three-step thermal ALD of Mo on the Mo(110) surface with sequential MoBr4, HI and H2 exposures, doses: 10 Pa for 2 s then 100 Pa for 10 s then 100 Pa for 10 s, with 5 s purges by a mean-field microkinetic model on optB88-vdW//rev-vdW-DF2 (worse than guessing on published processes) (remark: this model missed its lab check; no growth of Mo; that may be false, as this functional puts deposition too far uphill) → net Mo GPC at 200 °C 0.0087 atoms/nm², net Mo GPC at 300 °C 0.014 atoms/nm²